Calculated properties

| compound | symmetry | method | remark | result |
|---|---|---|---|---|
| ordered WS1.75Se0.25 | P3m1, No. 156 | LDA | - | theoretical min. direct gap 1.486 eV |
| PbCaTiSnO6 | I-4, No. 82 | PBEsol | doubtful: it includes the strain energy of another functional's geometry | ΔE_f -2.3 eV/atom |